Q: What does r2SCAN give for a (100)-oriented LaMnFeSi<sub>2</sub> surface in I-4m2, no. 119 (7.9-Å-thick slab)?
A: The average DOS within approximately ±0.2 eV of the Fermi level is 0.457 states/eV per atom, the spin polarisation in the vicinity of the Fermi level is 11.86 % and the largest local spin magnetic moment μ<sub>spin</sub> is 3.530 μB.

Q: What does LDA give for BaSr<sub>2</sub>In<sub>3</sub> in P4/mmm, no. 123?
A: The average DOS within approximately ±0.2 eV of the Fermi level is 0.688 states/eV per atom.

Task: estimate the HSE06 result for a (100)-oriented VHfTaC<sub>3</sub> surface in I4mm, no. 107 (6.3-Å-thick slab).
Answer: average DOS within approximately ±0.2 eV of the Fermi level 0.393 states/eV per atom

Task: estimate the r2SCAN result for a (001)-oriented ZnInGa surface in C2/m, no. 12 (17.9-Å-thick slab).
Answer: average DOS within approximately ±0.2 eV of the Fermi level 0.369 states/eV per atom

Q: What does PBEsol give for a (010)-oriented surface of güggenite (MgCu<sub>2</sub>O<sub>3</sub>) (14.0-Å-thick slab)?
A: The average DOS within approximately ±0.2 eV of the Fermi level is 0.518 states/eV per atom.

Q: What does HSE06 give for the (110) surface of Ba3Zn4Ge2 in C2/m (12.4 Å film)?
A: The average DOS within approximately ±0.2 eV of the Fermi level is 0.451 states/eV per atom.

Task: estimate the PBEsol result for V5MnRu4 in P4/mmm.
Answer: average DOS within approximately ±0.2 eV of the Fermi level 1.323 states/eV per atom, shear modulus (VRH average) 96.52 GPa, Young's modulus (Voigt–Reuss–Hill average) 259.1 GPa, C11 394.9 GPa, C12 205.3 GPa and C13 221.9 GPa

Task: estimate the PBEsol result for YScAuAg in F-43m, no. 216.
Answer: average DOS within approximately ±0.2 eV of the Fermi level 0.740 states/eV per atom, mean magnitude of the group velocity on the Fermi surface 3.949 10⁵ m/s, shear modulus (VRH average) 24.59 GPa, Young's modulus (Voigt–Reuss–Hill average) 67.88 GPa, C11 125.1 GPa and C12 78.73 GPa

Q: What does SOGGA give for Co<sub>2</sub>Pt<sub>7</sub> in Fmmm, no. 69?
A: The average DOS within approximately ±0.2 eV of the Fermi level is 1.084 states/eV per atom, the spin polarisation in the vicinity of the Fermi level is -38.08 % and the largest local spin magnetic moment μ<sub>spin</sub> is 2.067 μB.

Q: What does PBEsol give for a (110)-oriented PuRu surface in Pm-3m, no. 221 (7.0-Å-thick slab) (remark: doubtful)?
A: The average DOS within approximately ±0.2 eV of the Fermi level is 2.918 states/eV per atom, the spin polarisation in the vicinity of the Fermi level is 74.41 % and the largest local spin magnetic moment μ<sub>spin</sub> is 5.118 μB.

Task: estimate the HSE06 result for a (100)-oriented MnCo<sub>5</sub>Ga<sub>2</sub> surface in I4/mmm, no. 139 (8.0-Å-thick slab).
Answer: average DOS within approximately ±0.2 eV of the Fermi level 0.228 states/eV per atom, spin polarisation in the vicinity of the Fermi level 9.98 % and largest local spin magnetic moment μ<sub>spin</sub> 4.035 μB

Task: estimate the HSE06 result for a (110)-oriented La<sub>2</sub>PdGa surface in P4/mmm, no. 123 (5.1-Å-thick slab).
Answer: average DOS within approximately ±0.2 eV of the Fermi level 0.682 states/eV per atom

Task: estimate the PBEsol result for a (10-10)-oriented PdZn<sub>5</sub> surface in P-62m, no. 189 (16.3-Å-thick slab).
Answer: average DOS within approximately ±0.2 eV of the Fermi level 0.206 states/eV per atom

Task: estimate the v2-sregTM result for Ca<sub>2</sub>Cu<sub>3</sub>O<sub>5</sub> in Cmmm, no. 65.
Answer: average DOS within approximately ±0.2 eV of the Fermi level 0.300 states/eV per atom

Task: estimate the HSE12s+SOC result for the (001) surface of TaCuGe in Pnma (11.1 Å film).
Answer: average DOS within approximately ±0.2 eV of the Fermi level 0.356 states/eV per atom

Q: What does BEEF-vdW give for a (11-20)-oriented Cu<sub>6</sub>Zn surface in R-3, no. 148 (10.1-Å-thick slab)?
A: The average DOS within approximately ±0.2 eV of the Fermi level is 0.298 states/eV per atom.

Task: estimate the PBEsol result for Hf8Sn in I4/mmm.
Answer: average DOS within approximately ±0.2 eV of the Fermi level 1.007 states/eV per atom, shear modulus (VRH average) 49.73 GPa, Young's modulus (Voigt–Reuss–Hill average) 129.8 GPa, C11 185.0 GPa, C12 58.00 GPa and C13 90.52 GPa

Q: What does PBEsol give for the (11-20) surface of Ti2WMoC4 in R3m (7.6 Å film) (remark: doubtful: the cell isn't fully relaxed)?
A: The average DOS within approximately ±0.2 eV of the Fermi level is 0.470 states/eV per atom.

Q: What does r2SCAN give for MgIn<sub>4</sub>Ga<sub>4</sub> in I4/mmm, no. 139 (remark: doubtful)?
A: The average DOS within approximately ±0.2 eV of the Fermi level is 0.362 states/eV per atom.

Task: estimate the WC result for Ru2NiAl3 in P4/mmm.
Answer: average DOS within approximately ±0.2 eV of the Fermi level 0.587 states/eV per atom

Q: What does PBEsol give for Pd<sub>4</sub>NiAl<sub>5</sub> in P4/mmm, no. 123?
A: The average DOS within approximately ±0.2 eV of the Fermi level is 0.326 states/eV per atom, the shear modulus (VRH average) is 60.50 GPa, the Young's modulus (Voigt–Reuss–Hill average) is 162.4 GPa, the C11 is 214.2 GPa, the C12 is 143.6 GPa and the C13 is 155.1 GPa.

Task: estimate the r2SCAN+SOC result for a (10-10)-oriented VMoSi surface in P-62m, no. 189 (11.5-Å-thick slab).
Answer: average DOS within approximately ±0.2 eV of the Fermi level 0.689 states/eV per atom

Q: What does HSE06 give for a (10-11)-oriented MgSnP surface in R-3m, no. 166 (7.6-Å-thick slab)?
A: The average DOS within approximately ±0.2 eV of the Fermi level is 0.331 states/eV per atom.

Q: What does PBEsol+SOC give for a slab cut parallel to the (110) plane of LaSb (~15 Å thick, outermost La replaced by Y)?
A: The average DOS within approximately ±0.2 eV of the Fermi level is 0.518 states/eV per atom.